rhombohedral Li2 Nb1 O6 Ta1 (R3), point defect V<sub>Ta</sub> (q = 0), 40-atom supercell by DFT (LDA) -> total magnetic moment per cell 5 μ_B, largest on-site spin moment 0.967 μ_B
hafnium pentatelluride (HfTe<sub>5</sub>), point defect S<sub>Te</sub> (next to 2 Hf and 1 Te) in a sheet, x_S = 5% by DFT-PBE -> distance between the outermost atomic planes 5.338 Å, average distance from the dopant site to its 3 nearest neighbors 2.571 Å, relative change in area per atom -0.617 %